Simulation summary

formula & case & theory & remark & TS energy shift, covered minus clean surface, gas-referenced [eV] \\
\hline
reaction Ru(C6H6)(chd)* → Ru(C6H6)* + chd* on Ru(0001) precovered with 3.8 NH per nm² & 1.59 nm² cell, chd: 1,3-cyclohexadiene & rev-vdW-DF2 & this method missed its lab check on clean surfaces' barriers; the clean surface's value is doubtful; only an estimate, as no saddle converged; it binds differently on the clean surface & 3.28 \\